Calculated properties

| compound | space group | case | functional | remark | result |
|---|---|---|---|---|---|
| Na2CdSnSe4 | I-4 | - | LDA | doubtful: it includes the strain energy of another functional's geometry | ΔHf -0.7 eV atom⁻¹ |
| intermetallic MoRuNiAl | F-43m | cell parameters taken from TiRuNiAl | HSE | - | calculated band gap 0.0 eV |
| RbCsMgCl4 (rubidium cesium magnesium chloride) | I4mm | - | GGA-PBEsol | - | electron effective mass m* 0.39 m₀ |
| Sc6SiGeC2 | Fm-3m | +1.6% biaxial strain in the (001) plane | HSE03 | - | cell volume per atom 18 Å^3/atom |